DFT results

monoclinic Cd4S3Te [Cm] | Stillinger-Weber (force field) | arithmetic mean of the Voigt and Reuss shear moduli: 33.55 GPa | VRH-averaged elastic modulus E: 83.90 GPa | Hill-averaged Poisson ratio: 0.250 | isotropic aggregate VP: 4.405 km/s | transverse elastic wave velocity in the polycrystal: 2.542 km/s | elastic-constant Debye temperature TD: 280.4 K